DFT results

Compound; Space group; Case; Theory; Remark; Formation energy [eV]
Zr₄NbCN₄; R3̄m, rhombohedral; Nb_Zr⁰ (next to 3 C and 3 N), supercell size: 30 atoms, reference: pure elements; r2SCAN+SOC; doubtful: it includes the strain energy of another functional's geometry; 1.17
Mn₄RhCo₃; I4/mmm, tetragonal; V_Co⁰ (site 1 of 2), supercell size: 32 atoms, reference: pure elements; r2SCAN meta-GGA; -; 1.49